* rhombohedral Mg3Rh3In in R-3m, Ir substituting for Rh, 1 of 12 replaced: r2SCAN lattice constant a 8.804 Å, lattice constant c 5.364 Å, mean distance from the doped site to its 8 nearest neighbours 2.692 Å, change in volume per atom 0.055 %
* triclinic NiTeO2 in P1, neutral vacant Ni site (site 4 of 4), 32 atoms/cell: rMS-RPBEl net spin moment of the cell 2 μB, largest spin moment on one atom 1.389 μB